Crystal, Space group, Method, Result
(111) In3GeO6 surface, "Cmc2_1, No. 36", r²SCAN, γ_surf 0.46 J m⁻²
K2Th2As3, R-3m, rev-vdW-DF2, density ρ 5.17 g/cc; decomposition energy ΔEd (compound minus competing phases) 28 meV per atom; electronic DOS g(EF) 0.33 per eV per atom